Calculated properties

compound	space group	case	functional	remark	result
5-cation-layer rutile (P42/mnm) TiO2(100) slab in vacuum	-	without adsorbed species	HSE06 on r2SCAN+rVV10 geometries	this method missed its lab check; the k-mesh can miss a band edge	ionisation energy (from the bulk band edge, mean of both faces) 8.47 eV
wurtzite AlN with Si on 2.08% of the cation sites and C on 2.08% of the anion sites	-	single-domain, fully relaxed Al47SiCN47 supercell, one special quasi-random structure	r2SCAN meta-GGA	not checked against measurements	piezoelectric constant e33 1.46 C/m²; piezoelectric constant e31 -0.57 C/m²; piezoelectric constant e15 -0.30 C/m²; piezoelectric constant e31,f of a clamped film -0.97 C/m²
[Co(CN)(H2O)5]⁺(aq)	-	octahedral, quartet, ligand bound by 1 C; ligand, in any protonation state: cyanide	B3LYP-D4/C-PCM with no outer waters	-	highest harmonic wavenumber 3830 cm-1
Si(100)-(2×1) surface with all dimers doubly occupied by F (one per dimer atom)	-	one impact of a neutral 25 eV Ar atom, incident along the normal, aimed at a point 0.1 Å from the highest Si atom, on a line that passes 0.59 Å from F 1.5 Å above the top and 0.10 Å from Si at the top, slab at 0 K	r2SCAN molecular dynamics	one trajectory, not a mean	greatest depth of the Ar (below the host's highest atom, negative above it) -0.92 Å; closest approach of the projectile to any F atom 1.59 Å; closest approach of the projectile to any Si atom 2.21 Å; greatest recoil energy of any of the slab's Si atoms 6.97 eV; greatest recoil energy of any of the slab's F atoms 14.49 eV
the gas-phase dissociation AsH2(NHMe) → AsH(NHMe) + H	-	-	ωB97M-V//ωB97X-D3(BJ)	not checked against measurements	bond dissociation energy at 0 K 2.87 eV
OsSi	Pm-3m	randomly placed Si vacancies, 6.1 per 100 lattice sites, or 12% of the Si sites, atoms at rest, averaged over directions	r2SCAN + Kubo-Greenwood on PBEsol geometries	not checked against measurements; spin-orbit coupling, which is left out, would probably raise it	residual resistivity 30.6 μΩ cm; residual resistivity per defect concentration 5.0 μΩ cm per % of sites
gaseous N2	-	name: nitrogen	ωB97X-D3(BJ)	-	Hirshfeld charge on each N atom 0.00 e
perovskite SrTiO3	-	(110) film clamped to the lattice of CaRuO3, space group Imm2, pseudocubic axes a ≤ b	GGA-PBEsol	not checked against measurements; functionals disagree on whether it's polar; the cell is polar, so this may be a frozen ferroelectric's response; omits the quantum motion that keeps real SrTiO3 non-polar	ionic polarization from formal charges 7.0 μC/cm²